DFT results

With HSE06 hybrid DFT, we obtain for an As dangling bond (backed by two Ga and one In) with S in place of the As near the interface of Al2O3 on In0.5Ga0.5As(110) (0.6 Å into the In0.5Ga0.5As from interface 1, the upper (110) face of In0.5Ga0.5As against Al2O3) (remark: one site in one model; the defect moves or rebonds away from this site; not checked against measurements) a passivation reaction energy (negative if exothermic) exchanging atoms with orthorhombic S8 and grey As (Fermi level at mid-gap of In0.5Ga0.5As) of -0.72 eV.